First-principles data

GaAlNP [P3m1, no. 156], neutral antisite P on the N sublattice, 36-atom cell, chemical potentials of the pure elements by DFT-LDA (remark: doubtful: it includes the strain energy of another functional's geometry) → energy of formation 0.51 eV